Calculated properties

Calculations on atomic H adsorbed on Ru(10-15) precovered with 1.2 cymene per nm² (1.69 nm² cell, cymene: p-cymene) with optB88-vdW//rev-vdW-DF2 (remark: the same calculation in rev-vdW-DF2 missed its lab check on clean surfaces; the clean surface's cell may differ in width) yield a shift in adsorption energy vs. the clean surface (positive if weaker) of -0.25 eV.
Calculations on CH3CH(CH3)OH on (111)-oriented rhodium with a preadsorbed MeCp density of 1.9 × 10¹⁴ cm⁻² (1.57 nm² cell) with rev-vdW-DF2 (remark: this method missed its lab check on clean surfaces; the clean surface's cell may differ in width; it binds differently on the clean surface) yield a shift in adsorption energy vs. the clean surface (positive if weaker) of 0.12 eV.